First-principles data

Compound & Symmetry & System & Theory & Remark & Surface energy [J/m2] \\
\hline
cubic NaMoF$_{6}$ & Fm$\bar{3}$m, cubic & (001) facet, 8.3 Å film & DFT (PBEsol) & - & 0.1 \\
orthorhombic BaMgH$_{4}$ & Cmcm, orthorhombic & (110) facet, 7.9 Å film & r2SCAN+SOC & - & 0.6 \\
KAuS3 & C2/c & (001) surface, 6.9 Å film & DFT (PBEsol) & - & 0.1 \\
orthorhombic Ag$_{2}$Cu$_{7}$ & Immm, orthorhombic & (110) facet, 8.4 Å film & DFT-LDA & doubtful: it includes the strain energy of another functional's geometry & 1.6 \\